Simulation summary

CrPt₄AuP in #123 was studied in PET-OMat-S (machine-learned potential) (remark: without LO-TO splitting), where its maximum zone-center phonon frequency (no LO-TO splitting) equals 331 cm-1.

InGa6Sb4As3 in R3m was studied in PET-OMat-S (machine-learned potential) (remark: without LO-TO splitting), where its maximum zone-center phonon frequency (no LO-TO splitting) equals 241 cm-1.

Within PET-OMat-S (machine-learned potential), TiFe₃Cd₂ in #123 (remark: without LO-TO splitting) is found to have a maximum zone-center phonon frequency (no LO-TO splitting) of 250 cm-1.

Within MACE-MPA-0 (machine-learned potential), Ba₂CaUO₆ in #225 (remark: without LO-TO splitting) is found to have a maximum zone-center phonon frequency (no LO-TO splitting) of 742 cm-1.

Na₂UO₄ in #65 was studied in HSE06 (remark: without LO-TO splitting), where its maximum zone-center phonon frequency (no LO-TO splitting) equals 727 cm-1.

PtAl₄Sn in #123 was studied in PET-OMat-S (machine-learned potential) (remark: without LO-TO splitting), where its maximum zone-center phonon frequency (no LO-TO splitting) equals 299 cm-1.

GeC in #194 (-3.6% [0001] uniaxial strain, lateral dimensions fixed) was studied in rev-vdW-DF2 (remark: without LO-TO splitting), where its maximum zone-center phonon frequency (no LO-TO splitting) equals 844 cm-1.

Within PBEsol, SrTl₂P₂ in #194 (remark: without LO-TO splitting) is found to have a maximum zone-center phonon frequency (no LO-TO splitting) of 243 cm-1.